Computed values

We ran DFT-PBE on rhombohedral Al4NiAg3 [No. 166] and found that its theoretical density is 6.472 g/cc, its average nearest-neighbour interatomic distance is 2.745 angstrom, its a-axis lattice constant is 5.770 angstrom, its unit cell dimension c is 13.09 angstrom, its average distance d_avg from Ag to the 12 nearest atoms is 2.815 angstrom and its average distance d_avg from Ni to the 12 nearest atoms is 2.815 angstrom. We ran DFT-PBEsol on cubic Al3GaAs4 [No. 221] and found that its theoretical density is 5.129 g/cc, its average nearest-neighbour interatomic distance is 2.632 angstrom, its a-axis lattice constant is 5.263 angstrom, its average distance d_avg from Al to the 6 nearest atoms is 2.632 angstrom and its average distance d_avg from Ga to the 6 nearest atoms is 2.632 angstrom. When cubic Mg2CdPr [No. 225] is calculated with DFT-PBE, the theoretical density is 5.089 g/cc, the average nearest-neighbour interatomic distance is 3.175 angstrom, the a-axis lattice constant is 7.332 angstrom, the average distance d_avg from Mg to the 8 nearest atoms is 3.175 angstrom and the average distance d_avg from Cd to the 8 nearest atoms is 3.175 angstrom. When InGa2Al2P5 [Pm] is calculated with DFT-PBEsol, the theoretical density is 3.624 g/cc, the average nearest-neighbour interatomic distance is 2.372 angstrom, the a-axis lattice constant is 6.783 angstrom, the cell length b is 3.921 angstrom, the unit cell dimension c is 16.12 angstrom and the β angle of the conventional unit cell is 98.05 degrees. When Pb2MgMoO6 [I4/m] is calculated with DFT-PBEsol, the theoretical density is 8.414 g/cc, the average nearest-neighbour interatomic distance is 2.071 angstrom, the a-axis lattice constant is 5.567 angstrom, the unit cell dimension c is 8.032 angstrom and the average distance d_avg from Pb to the 12 nearest atoms is 2.810 angstrom. When monoclinic Be2Ge2As3P [No. 6] is calculated with DFT-PBE, the theoretical density is 4.395 g/cc, the average nearest-neighbour interatomic distance is 2.289 angstrom, the a-axis lattice constant is 6.623 angstrom, the cell length b is 3.822 angstrom, the unit cell dimension c is 6.633 angstrom and the β angle of the conventional unit cell is 109.5 degrees. We ran DFT-r2SCAN on orthorhombic zirconium titanate (ZrTiO4) [No. 47] and found that its theoretical density is 4.794 g/cc, its average nearest-neighbour interatomic distance is 2.009 angstrom, its a-axis lattice constant is 3.126 angstrom, its cell length b is 6.689 angstrom, its unit cell dimension c is 6.729 angstrom and its average distance d_avg from Zr to the 6 nearest atoms is 2.070 angstrom. When ZrTiO4 (orthorhombic, Pbcn) is measured, the density is 5.15 g/cm³ (theoretical density from unit cell). When In4SbAs3 [P-43m] is calculated with DFT-PBEsol, the theoretical density is 5.654 g/cc, the average nearest-neighbour interatomic distance is 2.665 angstrom, the a-axis lattice constant is 6.185 angstrom, the average distance d_avg from As to the 4 nearest atoms is 2.651 angstrom and the average distance d_avg from Sb to the 4 nearest atoms is 2.764 angstrom. When monoclinic Pb4SnTe4S [No. 12] is calculated with DFT-PBEsol, the theoretical density is 7.915 g/cc, the average nearest-neighbour interatomic distance is 3.061 angstrom, the a-axis lattice constant is 14.77 angstrom, the cell length b is 4.458 angstrom, the unit cell dimension c is 10.90 angstrom and the β angle of the conventional unit cell is 119.5 degrees. We ran r2SCAN+rVV10 on orthorhombic MgSnGe4O6 [No. 25] and found that its theoretical density is 4.929 g/cc, its average nearest-neighbour interatomic distance is 1.964 angstrom, its a-axis lattice constant is 3.954 angstrom, its cell length b is 9.833 angstrom, its unit cell dimension c is 4.588 angstrom and its average distance d_avg from Sn to the 4 nearest atoms is 2.237 angstrom. When monoclinic Sb7AsS12 [No. 6] is calculated with PBE+D3(BJ), the theoretical density is 4.704 g/cc, the average nearest-neighbour interatomic distance is 2.514 angstrom, the a-axis lattice constant is 10.94 angstrom, the cell length b is 3.805 angstrom, the unit cell dimension c is 11.13 angstrom and the β angle of the conventional unit cell is 90.33 degrees. We ran DFT-PBEsol on orthorhombic Sn3HgSeTe3 [No. 38] and found that its theoretical density is 7.094 g/cc, its average nearest-neighbour interatomic distance is 2.876 angstrom, its a-axis lattice constant is 4.431 angstrom, its cell length b is 11.89 angstrom, its unit cell dimension c is 9.048 angstrom and its average distance d_avg from Sn to the 2 nearest atoms is 2.927 angstrom. We ran DFT-PBEsol on triclinic Zn3Hg3S4Se2 [No. 1] and found that its theoretical density is 6.489 g/cc, its average nearest-neighbour interatomic distance is 2.395 angstrom, its a-axis lattice constant is 6.955 angstrom, its cell length b is 6.968 angstrom, its unit cell dimension c is 7.007 angstrom and its average distance d_avg from Hg to the 4 nearest atoms is 2.567 angstrom. When Co2Ir7Ag2Cu [Pm] is calculated with DFT-PBEsol, the theoretical density is 17.63 g/cc, the average nearest-neighbour interatomic distance is 2.587 angstrom, the a-axis lattice constant is 6.296 angstrom, the cell length b is 2.707 angstrom, the unit cell dimension c is 9.987 angstrom and the β angle of the conventional unit cell is 105.3 degrees. When tetragonal CsK [No. 123] is calculated with DFT-PBEsol, the theoretical density is 1.654 g/cc, the average nearest-neighbour interatomic distance is 4.827 angstrom and the shortest interatomic distance is 4.827 angstrom. When triclinic Te3SeO12 [No. 2] is calculated with DFT-PBE, the theoretical density is 5.695 g/cc, the average nearest-neighbour interatomic distance is 1.898 angstrom, the a-axis lattice constant is 5.041 angstrom, the cell length b is 5.197 angstrom, the unit cell dimension c is 7.276 angstrom and the average distance d_avg from Te to the 6 nearest atoms is 1.951 angstrom. We ran DFT-PBEsol on monoclinic LaYNb2O8 [No. 3] and found that its theoretical density is 5.877 g/cc, its average nearest-neighbour interatomic distance is 1.980 angstrom, its a-axis lattice constant is 5.179 angstrom, its cell length b is 5.532 angstrom, its unit cell dimension c is 5.375 angstrom and its β angle of the conventional unit cell is 96.36 degrees. When Nb2VSnO8 [Imm2] is calculated with DFT-r2SCAN, the theoretical density is 5.736 g/cc, the average nearest-neighbour interatomic distance is 1.991 angstrom, the a-axis lattice constant is 6.703 angstrom, the cell length b is 6.710 angstrom, the unit cell dimension c is 6.224 angstrom and the average distance d_avg from Sn to the 6 nearest atoms is 2.072 angstrom. We ran DFT (LDA) on monoclinic TaWMoAs2P [No. 8] and found that its theoretical density is 11.42 g/cc, its average nearest-neighbour interatomic distance is 2.496 angstrom, its a-axis lattice constant is 6.578 angstrom, its cell length b is 6.608 angstrom, its unit cell dimension c is 8.738 angstrom and its β angle of the conventional unit cell is 100.8 degrees. We ran DFT-r2SCAN on monoclinic HfGeSn4N8 [No. 6] and found that its theoretical density is 6.239 g/cc, its average nearest-neighbour interatomic distance is 1.978 angstrom, its a-axis lattice constant is 8.533 angstrom, its cell length b is 3.392 angstrom, its unit cell dimension c is 8.731 angstrom and its β angle of the conventional unit cell is 118.0 degrees. When rhombohedral Ca3AsPO8 [No. 160] is calculated with DFT-r2SCAN, the theoretical density is 3.752 g/cc, the average nearest-neighbour interatomic distance is 1.772 angstrom, the a-axis lattice constant is 5.375 angstrom, the unit cell dimension c is 18.79 angstrom, the average distance d_avg from P to the 4 nearest atoms is 1.546 angstrom and the average distance d_avg from As to the 4 nearest atoms is 1.684 angstrom. When CdMgZn4Se6 [P3m1] is calculated with DFT (LDA), the theoretical density is 5.238 g/cc, the average nearest-neighbour interatomic distance is 2.445 angstrom, the a-axis lattice constant is 4.004 angstrom, the unit cell dimension c is 19.92 angstrom, the average distance d_avg from Zn to the 4 nearest atoms is 2.432 angstrom and the average distance d_avg from Mg to the 4 nearest atoms is 2.506 angstrom. We ran DFT-PBE on tetragonal HfZrSi2O8 [No. 82] and found that its theoretical density is 6.297 g/cc, its average nearest-neighbour interatomic distance is 1.746 angstrom, its a-axis lattice constant is 4.759 angstrom, its unit cell dimension c is 10.57 angstrom and its average distance d_avg from Si to the 4 nearest atoms is 1.667 angstrom. When Mg3ZnGe2Si2N8 [P1] is calculated with DFT-r2SCAN, the theoretical density is 4.242 g/cc, the average nearest-neighbour interatomic distance is 1.847 angstrom, the a-axis lattice constant is 5.077 angstrom, the cell length b is 5.369 angstrom, the unit cell dimension c is 6.489 angstrom and the average distance d_avg from Zn to the 4 nearest atoms is 2.052 angstrom. When tetragonal BaSrCaReS6 [No. 82] is calculated with DFT-PBEsol, the theoretical density is 4.591 g/cc, the average nearest-neighbour interatomic distance is 2.523 angstrom, the a-axis lattice constant is 6.733 angstrom, the unit cell dimension c is 10.27 angstrom, the average distance d_avg from Ba to the 8 nearest atoms is 3.277 angstrom and the average distance d_avg from Sr to the 8 nearest atoms is 3.163 angstrom. We ran DFT-PBEsol on hexagonal Pt3Pd3SiGe2 [No. 174] and found that its theoretical density is 13.42 g/cc, its average nearest-neighbour interatomic distance is 2.475 angstrom, its a-axis lattice constant is 6.513 angstrom, its unit cell dimension c is 3.632 angstrom, its average distance d_avg from Si to the 9 nearest atoms is 2.546 angstrom and its average distance d_avg from Ge to the 9 nearest atoms is 2.602 angstrom. We ran DFT-PBEsol on hexagonal Ta3Co3Ge2Si [No. 189] and found that its theoretical density is 12.22 g/cc, its average nearest-neighbour interatomic distance is 2.437 angstrom, its a-axis lattice constant is 6.188 angstrom, its unit cell dimension c is 3.661 angstrom and its average distance d_avg from Ta to the 15 nearest atoms is 2.872 angstrom. We ran DFT-PBE on In2AlGa5 [Fmmm] and found that its theoretical density is 6.053 g/cc, its average nearest-neighbour interatomic distance is 2.964 angstrom, its a-axis lattice constant is 6.180 angstrom, its cell length b is 8.284 angstrom, its unit cell dimension c is 12.97 angstrom and its average distance d_avg from Al to the 11 nearest atoms is 3.010 angstrom. When NaLi2N3O6 [Imm2] is calculated with DFT-PBE, the theoretical density is 2.046 g/cc, the average nearest-neighbour interatomic distance is 1.524 angstrom, the a-axis lattice constant is 5.216 angstrom, the cell length b is 10.19 angstrom, the unit cell dimension c is 5.341 angstrom and the average distance d_avg from Na to the 7 nearest atoms is 2.454 angstrom. When hexagonal LaYH6O6 [No. 174] is calculated with DFT (LDA), the theoretical density is 4.480 g/cc, the average nearest-neighbour interatomic distance is 1.190 angstrom, the a-axis lattice constant is 6.271 angstrom, the unit cell dimension c is 3.590 angstrom, the average distance d_avg from La to the 9 nearest atoms is 2.502 angstrom and the average distance d_avg from Y to the 9 nearest atoms is 2.400 angstrom. When tetragonal Cs4RbCa2As3 [No. 139] is calculated with DFT-PBE, the theoretical density is 3.839 g/cc, the average nearest-neighbour interatomic distance is 3.495 angstrom, the a-axis lattice constant is 5.489 angstrom, the unit cell dimension c is 26.48 angstrom, the average distance d_avg from Rb to the 11 nearest atoms is 3.864 angstrom and the average distance d_avg from Cs to the 11 nearest atoms is 3.850 angstrom. When tetragonal Sc2Ga4YAlN8 [No. 119] is calculated with DFT-PBEsol, the theoretical density is 4.858 g/cc, the average nearest-neighbour interatomic distance is 1.973 angstrom, the a-axis lattice constant is 6.644 angstrom, the unit cell dimension c is 9.243 angstrom, the average distance d_avg from Al to the 4 nearest atoms is 1.954 angstrom and the average distance d_avg from Y to the 4 nearest atoms is 2.161 angstrom.